When the aqueous Si(OSiH3)(OH)2-OSiH3 + HF2⁻ reaction (Si–O cleavage, SiO2 cluster model) (plus 3 explicit H2O, etchant conc. 1 M, proceeding associatively) is calculated with ωB97M-V/SMD//B3LYP-D4 (remark: this method missed its lab check), the complexation free energy at 25 °C (reactant complex minus separated reactants) is 12.6 kJ/mol, the Gibbs free energy of the first transition state (Si-F bond formation and H transfer) relative to the separated reactants at 25 °C is 46.6 kJ/mol, the G_rel of the 1st intermediate (adduct, T = 25 °C, referenced to separated reactants) is 31.2 kJ/mol, the relative Gibbs energy of the adduct INT2 (25 °C, separated reactants as zero) is 36.7 kJ/mol, the ΔG(TS3, Si–O cleavage) vs. separated reactants at 25 °C is 39.5 kJ/mol and the Gibbs energy ΔG of the post-reactive complex relative to the reactants at infinite separation (25 °C) is 17.1 kJ/mol.
When neutral aqueous hydrolysis of Ti(OH)2F–OTi(OH)3 (a cluster mimicking TiO2) at the Ti–O bond (microsolvated by 3 additional waters, hydrolysis in pure water) is calculated with ωB97M-V/C-PCM//B3LYP-D4 (remark: this method missed its lab check; includes the metal's uptake of water; the metal may hold too few waters; forms with a further bridge, which can be much lower, were left out), the complexation free energy at 25 °C (reactant complex minus separated reactants) is -6.6 kJ/mol, the G(TS) − ΣG(isolated reactants) for Ti–O bond cleavage at 25 °C is 36.6 kJ/mol and the Gibbs energy ΔG of the post-reactive complex relative to the reactants at infinite separation (25 °C) is 36.4 kJ/mol.
We ran PBE0-D3(BJ)/SMD//B3LYP-D4 on Si-Cl bond breaking in SiCl(OH)2-Cl (etch species: HF2⁻, solvent: water) (plus 3 explicit H2O, etchant conc. 1 M, proceeding associatively) (remark: this method missed its lab check) and found that its complexation free energy at 25 °C (reactant complex minus separated reactants) is -2.8 kJ/mol, its G_rel of the 1st TS (forming Si–F bond, 25 °C, zero at separated reactants) is 36.3 kJ/mol, its Gibbs free energy of the intermediate (adduct) relative to the separated reactants at 25 °C is -15.0 kJ/mol, its relative free energy of TS2 at 25 °C (Si-Cl cleavage, separated reactants taken as zero) is -9.1 kJ/mol and its Gibbs energy ΔG of the post-reactive complex relative to the reactants at infinite separation (25 °C) is -67.4 kJ/mol.
When Si–N bond cleavage in Si(OH)3-N(CH3)2 (a cluster model of SiCN) by HF together with H3O⁺ in aqueous solution (associative mechanism, 3 additional explicit waters, preformed etchant complex at 1 mol/L) is calculated with PBE0-D3(BJ)/SMD//B3LYP-D4 (remark: this method missed its lab check), the complexation free energy at 25 °C (reactant complex minus separated reactants) is -42.4 kJ/mol, the Gibbs free energy of the first transition state (Si-F bond formation and H transfer) relative to the separated reactants at 25 °C is -13.1 kJ/mol, the Gibbs free energy of the intermediate (adduct) relative to the separated reactants at 25 °C is -65.5 kJ/mol, the Gibbs energy of the Si–N cleavage/H-transfer transition state TS2 at 25 °C relative to the reactants at infinite separation is -32.9 kJ/mol and the Gibbs energy ΔG of the post-reactive complex relative to the reactants at infinite separation (25 °C) is -127.5 kJ/mol.
When the cleavage of the Si–N bond of the silicon nitride cluster model Si(OH)3-NHSiH3 by NH3 in aqueous solution (plus 3 explicit H2O, etchant conc. 1 M, proceeding associatively) is calculated with ωB97M-V/C-PCM//B3LYP-D4 (remark: this method missed its lab check), the complexation free energy at 25 °C (reactant complex minus separated reactants) is 8.6 kJ/mol, the Gibbs free energy of the first transition state (Si-O bond formation and H transfer) relative to the separated reactants at 25 °C is 63.2 kJ/mol, the G_rel of the 1st intermediate (adduct, T = 25 °C, referenced to separated reactants) is 55.8 kJ/mol, the G(TS2) − G(separated reactants) for H transfer at 25 °C is 70.0 kJ/mol, the relative Gibbs energy of the adduct INT2 (25 °C, separated reactants as zero) is 32.0 kJ/mol and the Gibbs energy ΔG of transition state 3 (silicon–nitrogen bond formation) at 25 °C with respect to the reactants at infinite separation is 86.3 kJ/mol.
We ran ωB97M-V/SMD//B3LYP-D4 on Si–C scission (cluster: Si(OSiH3)3-CH3, model for: low-k OSG, etchant: aq. NH2O⁻) (plus 3 explicit H2O, etchant conc. 1 M, proceeding associatively) (remark: this method missed its lab check) and found that its complexation free energy at 25 °C (reactant complex minus separated reactants) is 34.1 kJ/mol, its G_rel of the 1st TS (forming Si–O bond, 25 °C, zero at separated reactants) is 57.2 kJ/mol, its G_rel of the 1st intermediate (adduct, T = 25 °C, referenced to separated reactants) is 25.5 kJ/mol, its G_rel(TS2) at 25 °C (Si–O bond making, isolated reactants = 0) is 66.9 kJ/mol, its relative Gibbs energy of the adduct INT2 (25 °C, separated reactants as zero) is 56.9 kJ/mol and its Gibbs energy of the third transition state relative to the separated reactants (Si-C breaks and H transfer, 25 °C) is 121.7 kJ/mol.
We ran r²SCAN-D4/SMD//B3LYP-D4 on the aqueous cleavage of the Si-N bond of Si(NHSiH3)2F-NHSiH3 (a cluster model of silicon nitride) by OH⁻ with N(CH3)4⁺ (3 further explicit waters, etchant at 1 mol/L, its parts already together, associative path) (remark: this method missed its lab check) and found that its complexation free energy at 25 °C (reactant complex minus separated reactants) is 15.7 kJ/mol, its G_rel of the 1st TS (forming Si–O bond, 25 °C, zero at separated reactants) is 31.7 kJ/mol, its G_rel of the 1st intermediate (adduct, T = 25 °C, referenced to separated reactants) is -17.8 kJ/mol, its relative Gibbs energy of the adduct INT2 (25 °C, separated reactants as zero) is 9.2 kJ/mol, its ΔG‡ for Si-N cleavage with H transfer via TS3 measured from the separated reactants at 25 °C is 10.8 kJ/mol and its Gibbs energy ΔG of the post-reactive complex relative to the reactants at infinite separation (25 °C) is -39.3 kJ/mol.
We ran LC-ωPBE-D3(BJ)/SMD//B3LYP-D4 on the wet chemical oxidation of the Si-Ge bond in SiGe (cluster model Si(GeH3)3-GeH3) by HO2⁻ in water (3 more waters included explicitly, 1 mol dm⁻³ etchant, oxidation proceeds stepwise) (remark: this method missed its lab check) and found that its complexation free energy at 25 °C (reactant complex minus separated reactants) is 16.5 kJ/mol, its G_rel of the 1st TS (forming Si–O bond, 25 °C, zero at separated reactants) is 49.8 kJ/mol, its Gibbs free energy of the intermediate (adduct) relative to the separated reactants at 25 °C is 38.9 kJ/mol, its Gibbs free energy of TS2 (Ge–O bond formation, Si–Ge and O–O bond cleavage) relative to the separated reactants at 25 °C is 103.1 kJ/mol and its Gibbs energy ΔG of the post-reactive complex relative to the reactants at infinite separation (25 °C) is -391.4 kJ/mol.
When the aqueous cleavage of the Si-O bond of SiF3-OSi(NH2)3 (a cluster model of silicon oxynitride) by HF2⁻ (3 further explicit waters, etchant at 1 mol/L, associative path) is calculated with LC-ωPBE-D3(BJ)/SMD//B3LYP-D4 (remark: this method missed its lab check), the complexation free energy at 25 °C (reactant complex minus separated reactants) is 26.2 kJ/mol, the G_rel of the 1st intermediate (adduct, T = 25 °C, referenced to separated reactants) is -30.7 kJ/mol, the G_rel(TS2) at 25 °C (Si–F bond making, isolated reactants = 0) is -1.0 kJ/mol, the relative Gibbs energy of the adduct INT2 (25 °C, separated reactants as zero) is -38.0 kJ/mol, the G(TS3, 3 H transfers) − ΣG(isolated reactants) at 25 °C is -13.7 kJ/mol and the G(INT3, adduct) − G(separated reactants) at 25 °C is -40.5 kJ/mol.
We ran PBE0-D3(BJ)/SMD//B3LYP-D4 on the tin-oxo resist model compound Sn(CH3)(OH)2-OSn(OH)2CH3 undergoing Sn–O cleavage by HBr in aqueous medium (3 extra explicit H2O, [preassociated etchant] = 1 M, via initial coordination of the entering group to the metal) (remark: this method missed its lab check; includes the metal's uptake of water; the metal may hold too few waters; forms with a further bridge, which can be much lower, were left out) and found that its complexation free energy at 25 °C (reactant complex minus separated reactants) is -38.7 kJ/mol, its G_rel of the 1st TS (forming Sn–Br bond, 25 °C, zero at separated reactants) is -16.1 kJ/mol, its relative Gibbs energy ΔG of the intermediate (bond uncleaved, incoming non-water group bound to the metal, 25 °C, separated reactants as zero) is -57.4 kJ/mol and its Gibbs energy ΔG of the post-reactive complex relative to the reactants at infinite separation (25 °C) is -40.3 kJ/mol.
When the aqueous cleavage of the Si-N bond of Si(OH)3-NHSiH3 (a cluster model of silicon nitride) by F⁻ (no further explicit waters, etchant at 1 mol/L, associative path) is calculated with ωB97M-V/SMD//B3LYP-D4 (remark: this method missed its lab check; with so few waters the separated reactants lie too high, so the etchant seems too reactive), the complexation free energy at 25 °C (reactant complex minus separated reactants) is -35.8 kJ/mol, the G_rel of the 1st TS (forming Si–F bond, 25 °C, zero at separated reactants) is -18.0 kJ/mol, the Gibbs free energy of the intermediate (adduct) relative to the separated reactants at 25 °C is -48.9 kJ/mol, the Gibbs energy of the Si–N cleavage/H-transfer transition state TS2 at 25 °C relative to the reactants at infinite separation is 30.9 kJ/mol and the Gibbs energy ΔG of the post-reactive complex relative to the reactants at infinite separation (25 °C) is -52.3 kJ/mol.
When aqueous Si-N bond scission in Si(NH2)3-N(SiH3)2 (a cluster representing silicon nitride) by H3PO4 in the presence of H3O⁺ (associative mechanism, 3 additional explicit waters, preformed etchant complex at 1 mol/L) is calculated with ωB97M-V/SMD//B3LYP-D4 (remark: this method missed its lab check), the complexation free energy at 25 °C (reactant complex minus separated reactants) is -31.8 kJ/mol, the G_rel of the 1st TS (forming Si–O bond, 25 °C, zero at separated reactants) is -18.2 kJ/mol, the G_rel of the 1st intermediate (adduct, T = 25 °C, referenced to separated reactants) is -95.8 kJ/mol, the relative Gibbs energy of the adduct INT2 (25 °C, separated reactants as zero) is -75.9 kJ/mol, the Gibbs energy ΔG of transition state 3 (silicon–oxygen bond formation) at 25 °C with respect to the reactants at infinite separation is -70.1 kJ/mol and the G(INT3, adduct) − G(separated reactants) at 25 °C is -110.8 kJ/mol.
We ran r²SCAN-D4/SMD//B3LYP-D4 on the aqueous cleavage of the Si-N bond of SiF2-NH in the ring SiF2NH(SiH2NH)2 (a cluster model of silicon nitride) by F⁻ (3 further explicit waters, etchant at 1 mol/L, associative path) (remark: this method missed its lab check) and found that its complexation free energy at 25 °C (reactant complex minus separated reactants) is 23.5 kJ/mol, its Gibbs free energy of the first transition state (Si-O bond formation and H transfer) relative to the separated reactants at 25 °C is 70.5 kJ/mol, its G_rel of the 1st intermediate (adduct, T = 25 °C, referenced to separated reactants) is 27.5 kJ/mol, its ΔG‡ of TS2 (2 H transfers) measured from the separated reactants at 25 °C is 40.3 kJ/mol, its relative Gibbs energy of the adduct INT2 (25 °C, separated reactants as zero) is 1.1 kJ/mol and its Gibbs energy ΔG of transition state 3 (silicon–fluorine bond formation) at 25 °C with respect to the reactants at infinite separation is 44.3 kJ/mol.
When Si-Si bond cleavage in SiH(OSiH3)(SiH3)-SiH3 (a cluster model of the native oxide on silicon) by OH⁻ in aqueous solution (plus 3 explicit H2O, etchant conc. 1 M, proceeding associatively) is calculated with ωB97M-V/C-PCM//B3LYP-D4 (remark: this method missed its lab check), the complexation free energy at 25 °C (reactant complex minus separated reactants) is 39.7 kJ/mol, the G_rel of the 1st intermediate (adduct, T = 25 °C, referenced to separated reactants) is 2.2 kJ/mol, the free energy of the Si–Si cleavage transition state TS2 at 25 °C relative to the reactants at infinite separation is 12.5 kJ/mol, the ΔG(IM2) relative to isolated reactants (bond cleaved, new group on central atom, T = 25 °C) is -4.6 kJ/mol, the free energy of the H-transfer transition state TS3 relative to the isolated reactants at 25 °C is -0.3 kJ/mol and the Gibbs energy ΔG of the post-reactive complex relative to the reactants at infinite separation (25 °C) is -104.8 kJ/mol.
We ran DLPNO-CCSD(T)/CBS//B3LYP-D4 plus ωB97M-V/SMD solvation on neutral aqueous hydrolysis of GeH3–SiH3 (a cluster mimicking SiGe) at the Ge–Si bond (microsolvated by 3 additional waters, in pure water, direct adduct-free channel) (remark: this method missed its lab check) and found that its complexation free energy at 25 °C (reactant complex minus separated reactants) is 23.8 kJ/mol, its free energy ΔG at 25 °C of the first activated complex, in which Ge-O forms as Ge-Si breaks, taking the separated reactants as zero is 213.7 kJ/mol, its G_rel of the intermediate after bond scission and attachment of a new group to the center (25 °C, reference: separated reactants) is 195.3 kJ/mol and its Gibbs energy ΔG of the post-reactive complex relative to the reactants at infinite separation (25 °C) is 22.0 kJ/mol.
We ran ωB97M-V/SMD//B3LYP-D4 on the H3PO4-assisted attack of water on Si(OH)3-OZr(OH)3 (a cluster representing zirconium silicate) that breaks the Si–O bond in aqueous solution (plus 3 explicit H2O, etchant conc. 1 M, proceeding associatively) (remark: this method missed its lab check; includes the metal's uptake of water; the metal may hold too few waters; forms with a further bridge, which can be much lower, were left out) and found that its complexation free energy at 25 °C (reactant complex minus separated reactants) is -67.0 kJ/mol, its G_rel of the 1st TS (forming Si–O bond, 25 °C, zero at separated reactants) is 12.8 kJ/mol, its G_rel of the 1st intermediate (adduct, T = 25 °C, referenced to separated reactants) is 5.8 kJ/mol, its relative Gibbs energy of the adduct INT2 (25 °C, separated reactants as zero) is 6.8 kJ/mol, its ΔG(TS3, Si–O cleavage) vs. separated reactants at 25 °C is 18.8 kJ/mol and its Gibbs energy ΔG of the post-reactive complex relative to the reactants at infinite separation (25 °C) is -67.3 kJ/mol.
When Si–N bond cleavage in SiH3-NHSiH3 (a cluster model of H-rich nitride or polysilazane) by HF2⁻ in aqueous solution (plus 3 explicit H2O, etchant conc. 1 M, proceeding associatively) is calculated with ωB97M-V/SMD//B3LYP-D4 (remark: this method missed its lab check), the complexation free energy at 25 °C (reactant complex minus separated reactants) is 26.4 kJ/mol, the Gibbs free energy of the first transition state (Si-F bond formation and H transfer) relative to the separated reactants at 25 °C is 44.7 kJ/mol, the Gibbs free energy of the intermediate (adduct) relative to the separated reactants at 25 °C is -10.9 kJ/mol and the Gibbs energy ΔG of the post-reactive complex relative to the reactants at infinite separation (25 °C) is -28.0 kJ/mol.
We ran LC-ωPBE-D3(BJ)/SMD//B3LYP-D4 on the aqueous cleavage of the Al-N bond of Al(OH)2(H2O)-NHAl(OH)2(H2O) (a cluster model of AlN) by NH2OH (by its O) (with 3 extra explicit water molecules and 1 M etchant, route where the new group first attaches to the metal) (remark: this method missed its lab check; includes the metal's uptake of water; the metal may hold too few waters; forms with a further bridge, which can be much lower, were left out) and found that its complexation free energy at 25 °C (reactant complex minus separated reactants) is -18.1 kJ/mol, its Gibbs free energy of the first transition state (Al-O bond formation and H transfer) relative to the separated reactants at 25 °C is 24.1 kJ/mol, its relative Gibbs energy ΔG of the intermediate (bond uncleaved, incoming non-water group bound to the metal, 25 °C, separated reactants as zero) is -7.5 kJ/mol, its relative free energy of TS2 at 25 °C (Al-N cleavage, separated reactants taken as zero) is 43.7 kJ/mol and its Gibbs energy ΔG of the post-reactive complex relative to the reactants at infinite separation (25 °C) is -49.2 kJ/mol.
When the aqueous cleavage of the Si-O bond of Si(CH3)3-OSi(OH)3 (a cluster model of a silylated oxide or low-k film) by OH⁻ with N(CH3)4⁺ (associative mechanism, 3 additional explicit waters, preformed etchant complex at 1 mol/L) is calculated with LC-ωPBE-D3(BJ)/SMD//B3LYP-D4 (remark: this method missed its lab check), the complexation free energy at 25 °C (reactant complex minus separated reactants) is -14.9 kJ/mol, the G_rel of the 1st TS (forming Si–O bond, 25 °C, zero at separated reactants) is 71.8 kJ/mol, the Gibbs free energy of the intermediate (adduct) relative to the separated reactants at 25 °C is 55.1 kJ/mol, the relative free energy of TS2 at 25 °C (Si-O cleavage, separated reactants taken as zero) is 56.4 kJ/mol and the Gibbs energy ΔG of the post-reactive complex relative to the reactants at infinite separation (25 °C) is -3.5 kJ/mol.
When the aqueous cleavage of the Ge-O bond of Ge(OH)3-OH by H2O2 (keeping its O-O bond) (plus 3 explicit H2O, etchant conc. 1 M, proceeding associatively) is calculated with r²SCAN-D4/SMD//B3LYP-D4 (remark: this method missed its lab check), the complexation free energy at 25 °C (reactant complex minus separated reactants) is 11.6 kJ/mol, the Gibbs free energy of the first transition state (Ge-O bond formation and 2 H transfers) relative to the separated reactants at 25 °C is 43.9 kJ/mol, the G_rel of the 1st intermediate (adduct, T = 25 °C, referenced to separated reactants) is 34.8 kJ/mol, the relative Gibbs energy of the adduct INT2 (25 °C, separated reactants as zero) is 26.7 kJ/mol, the ΔG(TS3, Ge–O cleavage) vs. separated reactants at 25 °C is 38.7 kJ/mol and the Gibbs energy ΔG of the post-reactive complex relative to the reactants at infinite separation (25 °C) is 21.7 kJ/mol.
When wet-chemical oxidation of the Ge-H bond in GeH3-H with aqueous PAA (peracetic acid) (oxidation in a single elementary step, 1 molar etchant, 3 more waters included explicitly) is calculated with ωB97M-V/C-PCM//B3LYP-D4 (remark: this method missed its lab check), the complexation free energy at 25 °C (reactant complex minus separated reactants) is 32.2 kJ/mol and the Gibbs energy ΔG of the post-reactive complex relative to the reactants at infinite separation (25 °C) is -332.3 kJ/mol.
We ran ωB97M-V/C-PCM//B3LYP-D4 on the aqueous oxidation of the Si-Si bond of Si(OH)3-SiH3 (a cluster model of silicon) by H2O2 with H3O⁺ (3 extra waters included explicitly, relative to the preassociated etchant at 1 M, multistep oxidation path) (remark: this method missed its lab check) and found that its complexation free energy at 25 °C (reactant complex minus separated reactants) is 8.9 kJ/mol, its Gibbs free energy of the first transition state (Si-O bond formation and 2 H transfers) relative to the separated reactants at 25 °C is 66.4 kJ/mol, its Gibbs free energy of the intermediate (adduct) relative to the separated reactants at 25 °C is 64.3 kJ/mol, its free energy of the second transition state (formation of the Si-O bond, cleavage of the Si-Si and O-O bonds and 2 hydrogen transfers) with respect to the isolated reactants at 25 °C is 91.5 kJ/mol and its Gibbs energy ΔG of the post-reactive complex relative to the reactants at infinite separation (25 °C) is -551.2 kJ/mol.
We ran r²SCAN-D4/SMD//B3LYP-D4 on the aqueous cleavage of the B-O bond of B(OH)2-OSi(OH)3 (a cluster model of borosilicate glass) by water (helped by acetic acid) (plus 3 explicit H2O, etchant conc. 1 M, proceeding associatively) (remark: this method missed its lab check) and found that its complexation free energy at 25 °C (reactant complex minus separated reactants) is -0.1 kJ/mol, its G_rel of the 1st TS (forming B–O bond, 25 °C, zero at separated reactants) is 36.4 kJ/mol, its G_rel of the 1st intermediate (adduct, T = 25 °C, referenced to separated reactants) is 19.3 kJ/mol, its relative Gibbs energy of the adduct INT2 (25 °C, separated reactants as zero) is 37.1 kJ/mol, its ΔG(TS3, B–O cleavage) vs. separated reactants at 25 °C is 39.3 kJ/mol and its Gibbs energy ΔG of the post-reactive complex relative to the reactants at infinite separation (25 °C) is 5.3 kJ/mol.
When the cleavage of the Si–N bond of the silicon nitride cluster model Si(NH2)F2-NH2 by HF in aqueous solution (plus 3 explicit H2O, etchant conc. 1 M, proceeding associatively) is calculated with DLPNO-CCSD(T)/CBS//B3LYP-D4 plus ωB97M-V/SMD solvation (remark: this method missed its lab check), the complexation free energy at 25 °C (reactant complex minus separated reactants) is 30.7 kJ/mol, the Gibbs free energy of the first transition state (Si-O bond formation and H transfer) relative to the separated reactants at 25 °C is 40.7 kJ/mol, the G_rel of the 1st intermediate (adduct, T = 25 °C, referenced to separated reactants) is 17.8 kJ/mol, the ΔG‡ of TS2 (2 H transfers) measured from the separated reactants at 25 °C is 30.5 kJ/mol, the relative Gibbs energy of the adduct INT2 (25 °C, separated reactants as zero) is -22.6 kJ/mol and the G(TS3, 2 H transfers) − ΣG(isolated reactants) at 25 °C is -5.1 kJ/mol.